Calculated properties

r2SCAN meta-GGA run on one F atom replacing O in the W(001)/o-Hf0.5Zr0.5O2/W(001) structure, 2.2 Å from the outermost electrode layer at interface 2, site with 1 W + 2 Zr nearest neighbours, areal density 7.5×10¹³ cm⁻² (remark: one site in one model) finished: number of electrons transferred from the defect to the electrode (Bader) = 0.26, nearest-neighbour distance of the F atom (F–Zr) = 2.2 Å, Bader effective charge of the F atom (negative = electrons gained) = -0.81 e
scalar-relativistic LDA run on neutral Br atom interacting with a neutral Ta atom in vacuum, lowest electronic state found, relative to the separated-atom limit (remark: not checked against measurements; lacks spin-orbit coupling, which matters here) finished: interatomic potential energy U(r) at r = 1.1 Å = 127.4 eV, interatomic potential energy U(r) at r = 1.2 Å = 82.58 eV, interatomic potential energy U(r) at r = 1.3 Å = 52.16 eV, interatomic potential energy U(r) at r = 1.4 Å = 32.21 eV, interatomic potential energy U(r) at r = 1.5 Å = 19.06 eV, interatomic potential energy U(r) at r = 1.6 Å = 10.31 eV
PBE0-D3(BJ) run on gaseous GaEt3(py), py: pyridine finished: molecular dipole moment = 5.83 D, HOMO level = -6.07 eV, calculated HOMO–LUMO gap = 4.24 eV, ZPE = 748.1 kJ/mol, standard entropy S° at 298 K = 560 J/(mol K), harmonic wavenumber of the strongest infrared band = 3017 cm-1
HSE06 hybrid DFT run on single water molecule incorporated molecularly or as two hydroxyl groups in amorphous indium gallium zinc oxide (In:Ga:Zn = 4:2:3), mean over sites beside voids, Fermi level at the conduction band minimum, against water vapour (remark: a learned potential made the glass; not checked against measurements, and a related check on crystals missed; without dispersion) finished: formation energy (charge 0, as two hydroxyls) = -0.88 eV, formation energy (charge 0, as a whole molecule) = -0.30 eV
r2SCAN on HSE06 geometries run on diamond cubic silicon in Fd-3m, No. 227, Pt-C pair (Pt_{Si}–C_{i}), charge -1, spin 1/2, about Cs symmetry, nucleus: Si with 1 C at 1.87 Å, 3 Si at 2.30 to 2.51 Å and 1 Pt at 2.40 Å, 1.87 Å from the atom with the most spin, mean of 2 alike finished: site spin magnetisation (Voronoi-cell integration) = 0.004 electrons
HSE06 hybrid DFT run on rutile germania in P42/mnm, No. 136, As-H pair (As_{Ge}–H_{i}), lowest-energy configuration for each charge state (remark: not checked against measurements) finished: lowest principal elastic dipole moment at charge 0 (positive sign: defect expands the lattice) = 16.4 eV, intermediate eigenvalue of the elastic dipole tensor in charge state 0 (positive for lattice expansion) = 20.2 eV, largest principal value of the elastic dipole tensor in charge state 0 (positive for lattice expansion) = 25.3 eV
PBE0-D3(BJ)//ωB97X-D3(BJ) run on Mg(CF3)⁻ formation by electron attachment to gas-phase Mg(CF3)Cl with loss of a neutral chlorine atom (remark: not checked against measurements) finished: thermochemical threshold at 0 K = 3.12 eV
CCSD(T)//ωB97X-D3(BJ) run on the gas-phase dissociative electron attachment e⁻ + Sn(OH)(OiPr) → Sn(OiPr)⁻ + OH (remark: not checked against measurements) finished: thermochemical threshold at 0 K = 3.16 eV
ωB97X-D3(BJ) run on gaseous TaBr⁻, quartet, anion of: tantalum monobromide finished: Ta-Br internuclear distance = 2.581 Å
rev-vdW-DF2 on r2SCAN+rVV10 geometries run on H-free amorphous silicon oxycarbide with 9 at.% C (Si42C10O64 model), one H2 molecule, guest in the most stable position of one cell, its centre 2.92 Å from the nearest atom of the empty glass, nearest guest–host pair H–O at 2.63 Å (remark: not checked against measurements; the glass is a bond-switching model) finished: energy of solution from the gas phase (negative if energetically favourable) = -0.13 eV
r2SCAN meta-GGA run on fcc Ir Σ9 (114)[1-10] symmetrical tilt grain boundary with H impurity, one solute per 1.25 nm² of boundary area (remark: only its sign was checked against measurements; the parted cell's thin grains changed as it relaxed) finished: Rice-Wang change in work of separation per solute atom, solute at its most stable site on either fracture surface (negative if embrittling) = -0.96 eV, segregation-induced change in ideal work of fracture per unit area, solute at its most stable site on either fracture surface = -0.12 J/m²
optB88-vdW//r2SCAN+rVV10 run on bare Cu(111), reaction Ru(tmm)(CO)3 → Ru(CO)3* + tmm* (Ru(tmm)(CO)3 = tricarbonyl(trimethylenemethane)ruthenium) at a full inhibitor layer of aniline (bound by aniline → C6H6N* + ½ H2; 5.4 per nm²), less one molecule per cell,, 1.48 nm² cell (remark: not checked against measurements; the top may be a constrained point on the way into the layer) finished: ΔETS (vs. separated reactants) = 2.40 eV, reaction barrier from the adsorbed state = 3.03 eV, change in transition-state energy due to the inhibitor (inhibited − uninhibited, most favorable site on each) = 2.50 eV
rev-vdW-DF2 run on dissociation of adsorbed Ta(CH3)3Cl into Ta(CH3)3* and Cl* on Al-terminated Al3Ta(110) (remark: this method puts whole depositions too far uphill) finished: reaction energy with each species adsorbed separately = 0.33 eV
B2GP-PLYP-D3(BJ)//ωB97X-D3(BJ) run on gas-phase dissociative ionization e⁻ + SiH2(nBu) → SiH2 + nBu⁺ (rearranged) + 2 e⁻ (remark: not checked against measurements) finished: thermochemical threshold at 0 K = 9.69 eV
PW6B95-D3(BJ)//ωB97X-D3(BJ) run on gas-phase reaction Al(CH3)3 + cyclo[OSiH2OSiH2] → Al(OSiH2OSiH2CH3)(CH3)2, second reactant: a molecular model of a siloxane ring of two Si; surface modeled: silica (remark: not checked against measurements) finished: activation enthalpy ΔH‡ at 298 K for the singlet pathway from isolated reactants = -62.4 kJ/mol
r2SCAN meta-GGA run on ZnTe in F-43m, coherent twin boundary on (111), a rotation twin, under 3% tensile strain along the plane's normal, counting the work against that constant stress finished: expansion normal to the fault plane = 0.012 Å, fault-induced potential step ΔV (electron potential energy), crossing towards the cation face = -0.007 eV
DFT (PBEsol) run on W2 adsorbed on CH3-terminated α-cristobalite SiO2(101) (4.9 Si-CH3/nm²), putative global minimum, unreacted with the surface (remark: the same calculation in r2SCAN+rVV10 missed its lab check; rests on an intact structure that is metastable against reacting with the surface) finished: cluster binding energy per atom vs. separated adatoms on the surface (positive = bound) = 2.80 eV, dissociation energy for loss of one atom as an isolated adatom = 5.60 eV
r2SCAN meta-GGA run on A-type lanthana, Si-for-O substitution, 2d site, 4 La + 3 O neighbours, mean distance 2.60 Å finished: Bader charge of the Si atom in charge state +6 = 3.29 e, Bader charge of the Si atom in charge state +4 = 1.88 e, Bader charge of the Si atom in charge state 0 = -0.48 e, Bader charge of the Si atom in charge state -2 = -1.53 e
DFT-LDA run on wurtzite GaN co-doped with Mg (16.7% of cation sites) and Zr (16.7% of cation sites), (0001) film, equibiaxial strain 0%, one SQS realization, cell contents Ga32Mg8Zr8N48 (remark: not checked against measurements) finished: a = 3.260 Å, unit-cell edge c = 5.166 Å
r2SCAN+rVV10 run on a 2-atom W cluster on Ta(110), lowest form found, unreacted with the surface (remark: this method missed its lab check) finished: cluster binding energy per atom vs. separated adatoms on the surface (positive = bound) = 0.25 eV, dissociation energy for loss of one atom as an isolated adatom = 0.49 eV, energy per atom relative to the bulk metal = 1.61 eV, per-atom atomization energy of the supported cluster, to free atoms and the bare surface = 6.74 eV
harmonic transition-state theory on r2SCAN+rVV10//rev-vdW-DF2 run on SiFCH3* → CH3* + SiF* reaction on silicon-terminated MnP-type RhSi(011) (axes b < a < c) (remark: the same calculation in rev-vdW-DF2 missed its lab check on barriers) finished: log10(k1/s⁻¹), forward step, T = 200 °C = 3.2, log10(k1/s⁻¹), forward step, T = 300 °C = 4.9, log10(k1/s⁻¹), forward step, T = 400 °C = 6.1, 300 °C reverse rate constant per site at unit coverages, log10(k/s⁻¹) = 5.8
transition-state theory on r2SCAN+rVV10 run on otherwise uncovered (10-10) surface of GaN, reaction NH3(g) + H* → NH2* + H2(g) (exchange with a surface group; the molecule's H atom bonds to the surface group's H atom, and the rest of the molecule stays on the surface) at a surface Ga atom, periodic surface cell, 1.32 nm² (remark: not checked against measurements) finished: log₁₀ of the rate of crossing the barrier from the gas, per free site, in s⁻¹, at p = 1 Torr and T = 700 °C = 2.6, log₁₀ of the rate of crossing the barrier from the gas, per free site, in s⁻¹, at p = 1 Torr and T = 900 °C = 2.8, log₁₀ of the rate of crossing the barrier from the gas, per free site, in s⁻¹, at p = 1 Torr and T = 1100 °C = 3.0, log10 k (s⁻¹) for barrier crossing from the adsorbed state, 700 °C = 5.0, log10 k (s⁻¹) for barrier crossing from the adsorbed state, 900 °C = 6.7, log10 k (s⁻¹) for barrier crossing from the adsorbed state, 1100 °C = 7.8
r2SCAN+rVV10 run on polar o-Hf0.5Zr0.5O2 with 6.25% of the cations replaced by Ce, (111) film, equibiaxial strain -3%, one SQS realization, cell contents Hf15Zr15Ce2O64 finished: mean Bader charge on Ce atoms = 2.41 e, mean Bader charge on Hf atoms = 2.72 e, mean Bader charge on Zr atoms = 2.68 e, mean Bader charge on O atoms = -1.34 e
transition-state theory on rev-vdW-DF2//r2SCAN+rVV10 run on a-TiO2 with a surface OH coverage of 4.1 per nm², HfCl4 adsorbed, simulation cell cross-section 1.46 nm² (remark: not checked against measurements; one patch of a glass that a learned potential made) finished: activation energy for molecular desorption from the Arrhenius equation at 250 °C = 1.61 eV, log10 k_des (k_des in s⁻¹) for desorption of the intact molecule at 150 °C = -1.6, log10 k_des (k_des in s⁻¹) for desorption of the intact molecule at 250 °C = 2.1, log10 k_des (k_des in s⁻¹) for desorption of the intact molecule at 350 °C = 4.6, log10 k_des (k_des in s⁻¹) for desorption of the intact molecule at 450 °C = 6.4